Simulation summary

At the r2SCAN+rVV10 level, initially clean Cu(110) after adsorption of 11.2 H atoms per nm² (0.72 nm² slab cell) shows a broken back-bond count per simulation cell of 0.0.
At the r2SCAN+rVV10 level, formerly bare TiN(100) after exchanging 1.4 N per nm² for O at 2 O per N (0.71 nm² slab cell) (remark: a rebuilt layer, which a real surface needn't reach) shows a broken back-bond count per simulation cell of 1.
According to r2SCAN+rVV10, AlN(0001) with 75% of the surface Al atoms terminated by NH<sub>2</sub> and 25% by NH<sub>3</sub>, after replacement of 6.0 NH<sub>2</sub>/nm² with Cl (1.00 nm² slab cell) (remark: a rebuilt layer, which a real surface needn't reach; the polar slab has an unscreened field) has a broken back-bond count per simulation cell of 3.
According to r2SCAN+rVV10, the HF/α-Al<sub>2</sub>O<sub>3</sub>(0001) adsorption system (15.3 molecules nm⁻², initially clean surface) (1.37 nm² slab cell) (remark: a rebuilt layer, which a real surface needn't reach) has a broken back-bond count per simulation cell of 49.